First-principles data

When Pt<sub>4</sub>B (space group I4<sub>1</sub>/amd, #141) is calculated with r²SCAN, the unscreened free-electron (Drude) plasma energy is 5.73 eV, the minimum unscreened ħω_p over polarizations is 5.36 eV, the plasmonic figure of merit −ε′/ε″ at 633 nm is 0.49, the solar absorptance at zero transmittance is 34 %, the visible light transmission (VLT) through a 10 nm film is 31 % and the energy width ΔE of the hyperbolic window is 0.00 eV.
When TiPdPt (space group Pnma, #62) is calculated with r²SCAN, the unscreened free-electron (Drude) plasma energy is 2.63 eV, the minimum unscreened ħω_p over polarizations is 2.13 eV, the energy of the lowest plasmon mode is 11.21 eV, the solar absorptance at zero transmittance is 43 %, the visible light transmission (VLT) through a 10 nm film is 18 % and the energy width ΔE of the hyperbolic window is 0.00 eV.
When Ag<sub>5</sub>SiTe<sub>6</sub> (space group C2/m, #12) is calculated with r2SCAN+rVV10, the unscreened free-electron (Drude) plasma energy is 3.48 eV, the minimum unscreened ħω_p over polarizations is 3.22 eV, the energy of the lowest plasmon mode is 15.14 eV, the plasmonic figure of merit −ε′/ε″ at 633 nm is 0.12, the solar absorptance at zero transmittance is 44 % and the visible light transmission (VLT) through a 10 nm film is 48 %.
We ran r²SCAN on SrLaAu<sub>2</sub> (space group Fm-3m, #225) and found that its unscreened free-electron (Drude) plasma energy is 4.99 eV, its energy of the lowest plasmon mode is 9.32 eV, its plasmonic figure of merit −ε′/ε″ at 633 nm is 1.1, its solar absorptance at zero transmittance is 39 %, its visible light transmission (VLT) through a 10 nm film is 56 % and its mean imaginary part of the interband dielectric function from 800 to 2500 nm is 24.